* bixbyite In2O3, zinc–fluorine complex (Zn_{In}–F_{i}), charge -1, spin 1/2, on the In site with 6 O at a mean 2.18 Å, about C1 symmetry, nucleus: In with 6 O at 2.15 to 2.24 Å, 4.51 Å from the atom with the most spin: PBEsol on HSE06 geometries (remark: the isotropic part lacks core polarization) isotropic ¹¹⁵In hyperfine coupling a -39.4 MHz, axial ¹¹⁵In hyperfine coupling b (A∥ = a + 2b) 2.68 MHz
* InP, phosphorus-site germanium (Ge_{P}), charge 0, spin 1/2, about C1 symmetry, nucleus: In with 3 P at 2.56 to 2.57 Å and 1 Ge at 2.57 Å, 2.57 Å from the atom with the most spin: DD-PBE0 on HSE06 geometries (remark: sensitive to the k-mesh; the isotropic part lacks core polarization) isotropic ¹¹⁵In hyperfine coupling a -80.5 MHz, axial ¹¹⁵In hyperfine coupling b (A∥ = a + 2b) -1.23 MHz